{"formula": "Rb3CsS2", "sg": "P-4m2", "xc": "WC", "compression modulus [GPa]": 17}